{"compound": "NiAs-type IrSn", "system": "substitutional Zr impurity at the Sn site (ZrSn), 6.25% Zr", "method": "PBEsol", "N(E) within ~0.4 eV of EF [states/eV per atom]": 0.469}
{"compound": "SrLaCu2Sb2", "space_group": "P-3m1", "system": "substitutional Ca impurity at the La site (CaLa), 1 in 4", "method": "r2SCAN", "N(E) within ~0.4 eV of EF [states/eV per atom]": 0.350}
{"compound": "D022 tantalum trialuminide", "system": "substitutional La impurity at the Ta site (LaTa), 1 in 9", "method": "r2SCAN", "unit cell dimension a [Å]": 3.877, "c-axis length [Å]": 8.636, "⟨d⟩ from the doped site to its 12 NNs [Å]": 2.940, "relative change in volume per atom [%]": 3.773}
{"compound": "anorpiment (arsenious sulfide)", "space_group": "P-1", "system": "substitutional Si impurity at the As site (SiAs) (site 1 of 4), 1 in 16", "method": "rVV10", "unit cell dimension a [Å]": 5.920, "unit-cell parameter b [Å]": 8.722, "c-axis length [Å]": 10.18, "⟨d⟩ from the doped site to its 3 NNs [Å]": 2.173, "relative change in volume per atom [%]": -0.336}
{"compound": "(11-20) Cs2LiIrBr6 surface", "space_group": "P-3m1", "system": "7.4 Å film", "method": "HISS", "remark": "doubtful: it includes the strain energy of another functional's geometry", "γ_surf [J/m^2]": 0.13}
{"compound": "TiMnTe4", "space_group": "P-3m1", "system": "Sb substituting for Te (next to 3 Ti), 1 in 16", "method": "PBEsol+DMFT", "largest persistent d-electron local moment in the paramagnet [Bohr magnetons]": 3.150, "largest instantaneous d-electron local moment [Bohr magnetons]": 3.372}
{"compound": "Sc4Ru2GaSn", "space_group": "R-3m", "system": "substitutional Pb impurity at the Sn site (PbSn), 1 in 4", "method": "r2SCAN", "unit cell dimension a [Å]": 4.684, "c-axis length [Å]": 23.09, "⟨d⟩ from the doped site to its 14 NNs [Å]": 3.109, "relative change in volume per atom [%]": 0.461}
{"compound": "ZrTa2C3", "space_group": "Immm", "method": "LDA", "N(E) within ~0.4 eV of EF [states/eV per atom]": 0.285}
{"compound": "(010) Mn2TiS4 surface", "space_group": "Cm", "system": "8.0 Å film", "method": "PBEsol", "remark": "doubtful", "N(E) within ~0.2 eV of EF [states/eV per atom]": 0.655, "spin polarization ratio near the Fermi energy [%]": -8.65, "largest local spin magnetic moment μ_spin [Bohr magnetons]": 3.075}
{"compound": "(010) Ga2AlAsTe3 surface", "space_group": "Cm", "system": "10.2 Å film", "method": "PBEsol", "γ_surf [J/m^2]": 0.44}
{"compound": "Ca3SeTe2", "space_group": "P-3m1", "method": "r2SCAN", "harmonic mean of the directional hole effective masses [mₑ]": 0.385}
{"compound": "Ga3AlP2Sb2", "space_group": "Pmm2", "method": "r2SCAN+D3(BJ)", "E_f [eV/atom]": -0.32}
{"compound": "CsRbIn2O2", "space_group": "Cm", "method": "SevenNet-l3i5 (machine-learned potential)", "lowest zone-center optical phonon frequency (negative if imaginary) [cm⁻¹]": 29.44}
{"compound": "(11-20) RhPt3 surface", "space_group": "R-3m", "system": "12.4 Å film", "method": "BEEF-vdW", "calculated VBM–CBM gap [eV]": 0.00}
{"compound": "AuNbS3", "space_group": "P21/m", "system": "2D form, 1 layer", "method": "rVV10", "E_f [eV/atom]": -0.64}
{"compound": "La2Au4GaGe3", "space_group": "P-4m2", "system": "Tl substituting for Ga, 1 in 4", "method": "MACE-MPA-0 (machine-learned potential)", "ΔE_sub [eV]": 1.07}
{"compound": "(001) B20 manganese silicide surface", "system": "8.9 Å film", "method": "PBEsol", "net magnetic moment μ [Bohr magnetons per atom]": 0.76}
{"compound": "GeSiC", "space_group": "I41md", "method": "PBEsol", "N(E) within ~0.4 eV of EF [states/eV per atom]": 0.235}
{"compound": "(110) Hf3TaNi2 surface", "space_group": "Fmm2", "system": "6.6 Å film", "method": "r2SCAN", "vacuum work function [eV]": 3.87}
{"compound": "GaAl3P2As2", "space_group": "R3m", "system": "neutral P antisite on the Al site (PAl) (next to 3 As and 1 P), 32-atom cell, from the pure elements", "method": "r2SCAN+D3(BJ)", "defect formation enthalpy ΔHf [eV]": 3.14}
{"compound": "Pt3Pd3S11Cl", "space_group": "P1", "system": "far pair", "method": "PBEsol", "calculated width of the largest electronic gap close to EF [eV]": 0.392, "calculated energy gap between occupied and unoccupied states [eV]": 0.000}
{"compound": "Sc2Hf2Co3", "space_group": "R-3m", "method": "r2SCAN", "N(E) within ~0.4 eV of EF [states/eV per atom]": 0.469}
{"compound": "(10-10) In3Ga4Ge2 surface", "space_group": "P-62m", "system": "6.3 Å film", "method": "SG4", "N(E) within ~0.2 eV of EF [states/eV per atom]": 0.368}
{"compound": "La2Pt3PdSn2", "space_group": "P3m1", "system": "neutral La vacancy (8-fold site), 32-atom cell", "method": "HSE12", "N(E) within ~0.4 eV of EF [states/eV per atom]": 0.401}